{"compound": "Ag(NH3)Br", "space_group": "No. 11", "method": "r2SCAN+rVV10 shifted to the HSE06 gap", "n∞": 1.90, "ion-clamped dielectric constant": 3.60, "optical constant n at 589 nm": 1.95, "long-wavelength birefringence": 0.032, "refractive-index anisotropy at 589 nm": 0.037, "Abbe number (νd)": 27}